Ge atom at the [1$\bar{1}$00]-axis symmetric tilt grain boundary on the (11$\bar{2}$2) plane of hcp Ru, substituting on the most compressed Ru site, one solute atom per 0.95 nm² by r²SCAN (remark: this method missed its lab check) => segregation energy relative to a substitutional site in bulk Ru (negative = favorable segregation) -0.09 eV